tetragonal PbZnO2 (#99), free-standing 2D crystal, layer count 1 by r2SCAN+rVV10 => average distance from each atom to its closest neighbor 2.135 Å, distance between the outermost atomic planes 10.55 Å, lattice parameter a 3.961 Å
orthorhombic HgP2 (#33), (100) surface, 14.7 Å thick film by HSE06 => average distance from each atom to its closest neighbor 2.284 Å, vertical distance between the film's topmost and bottommost nuclei 12.61 Å, shortest interatomic distance 2.169 Å
trigonal Ti3MoAl2 (#164), (11-20) surface, 8.9 Å thick film by r²SCAN => average distance from each atom to its closest neighbor 2.674 Å, vertical distance between the film's topmost and bottommost nuclei 7.026 Å, shortest interatomic distance 2.592 Å
monoclinic La3RuTe (#12), (010) surface, 6.5 Å thick film by r²SCAN => average distance from each atom to its closest neighbor 2.811 Å, vertical distance between the film's topmost and bottommost nuclei 4.881 Å, shortest interatomic distance 2.249 Å
MgTe (P42/mnm), (100) surface, 15.5 Å film by HSE06 => average distance from each atom to its closest neighbor 2.733 Å, vertical distance between the film's topmost and bottommost nuclei 11.99 Å, shortest interatomic distance 2.670 Å
hexagonal Co5Al (#189), (10-10) surface, 14.9 Å thick film by PBEsol => average distance from each atom to its closest neighbor 2.407 Å, vertical distance between the film's topmost and bottommost nuclei 13.42 Å, shortest interatomic distance 2.329 Å
YRu4Sn6 (I-42m), (001) surface, 9.8 Å film by r²SCAN => average distance from each atom to its closest neighbor 2.668 Å, vertical distance between the film's topmost and bottommost nuclei 8.909 Å, shortest interatomic distance 2.586 Å
monoclinic V3WCr (#12), (001) surface, 11.7 Å thick film by r²SCAN => average distance from each atom to its closest neighbor 2.483 Å, vertical distance between the film's topmost and bottommost nuclei 10.73 Å, shortest interatomic distance 2.353 Å
rhombohedral SrMg2Ag2Sn2 (#166), (10-10) surface, 6.8 Å thick film by r²SCAN => average distance from each atom to its closest neighbor 2.875 Å, vertical distance between the film's topmost and bottommost nuclei 5.535 Å, shortest interatomic distance 2.634 Å
monoclinic tungsten difluoride dioxide (WO2F2) (#9), free-standing 2D crystal, N = 2 layers by r2SCAN+rVV10 => average distance from each atom to its closest neighbor 1.808 Å, distance between the outermost atomic planes 7.862 Å, mean spacing of neighbouring layers 4.201 Å
Ba2Au6Ge3 (P-62m), (10-10) surface, 6.8 Å film by r²SCAN => average distance from each atom to its closest neighbor 2.674 Å, vertical distance between the film's topmost and bottommost nuclei 4.833 Å, shortest interatomic distance 2.527 Å
tetragonal GeSiC (#119), (100) surface, 6.6 Å thick film by r²SCAN => average distance from each atom to its closest neighbor 1.960 Å, vertical distance between the film's topmost and bottommost nuclei 5.725 Å, shortest interatomic distance 1.822 Å
KLiTlSb (R3m), (11-20) surface, 7.1 Å film by HSE06 => average distance from each atom to its closest neighbor 2.988 Å, vertical distance between the film's topmost and bottommost nuclei 4.989 Å, shortest interatomic distance 2.688 Å
tetragonal TiW4 (#87), (110) surface, 19.9 Å thick film by r²SCAN => average distance from each atom to its closest neighbor 2.674 Å, vertical distance between the film's topmost and bottommost nuclei 18.67 Å, shortest interatomic distance 2.522 Å
YAlN2 (Pna21), (010) surface, 14.0 Å film by HSE06 => average distance from each atom to its closest neighbor 1.947 Å, vertical distance between the film's topmost and bottommost nuclei 12.50 Å, shortest interatomic distance 1.798 Å
monoclinic Sr3Cu2In4 (#12), (110) surface, 12.9 Å thick film by r²SCAN => average distance from each atom to its closest neighbor 2.896 Å, vertical distance between the film's topmost and bottommost nuclei 11.37 Å, shortest interatomic distance 2.654 Å
YPd2Au8, (100) film, about 7 Å thick (on the ordered crystal's own axes), with Ag for the outermost Au by PBEsol => average distance from each atom to its closest neighbor 2.729 Å, distance between the outermost atomic planes 5.957 Å, nearest-neighbour separation between a substitutional atom and the host film 2.811 Å
tetragonal Hf4NbN5 (#87), (001) surface, 4.5 Å thick film by r²SCAN => average distance from each atom to its closest neighbor 2.169 Å, vertical distance between the film's topmost and bottommost nuclei 2.953 Å, shortest interatomic distance 2.145 Å
monoclinic RbSbO2 (#15), (001) surface, 9.3 Å thick film by HSE06 => average distance from each atom to its closest neighbor 2.155 Å, vertical distance between the film's topmost and bottommost nuclei 7.391 Å, shortest interatomic distance 1.874 Å
Li5CuO4 (P-1), (100) surface, 13.2 Å film by HSE06 => average distance from each atom to its closest neighbor 1.870 Å, vertical distance between the film's topmost and bottommost nuclei 11.77 Å, shortest interatomic distance 1.796 Å
CsCuF3 (P4/mbm), (100) surface, 6.4 Å film by r²SCAN => average distance from each atom to its closest neighbor 2.073 Å, vertical distance between the film's topmost and bottommost nuclei 5.380 Å, shortest interatomic distance 1.818 Å
Ba2Zn2SiSn (P-6m2), (11-20) surface, 6.7 Å film by r²SCAN => average distance from each atom to its closest neighbor 2.768 Å, vertical distance between the film's topmost and bottommost nuclei 5.110 Å, shortest interatomic distance 2.365 Å
L21 YAg2In, (110) surface, 4.9 Å thick film by r²SCAN => average distance from each atom to its closest neighbor 2.920 Å, vertical distance between the film's topmost and bottommost nuclei 3.048 Å, shortest interatomic distance 2.898 Å
orthorhombic Rb2PdO2 (#36), (010) surface, 5.6 Å thick film by HSE06 => average distance from each atom to its closest neighbor 2.346 Å, vertical distance between the film's topmost and bottommost nuclei 4.579 Å, shortest interatomic distance 2.051 Å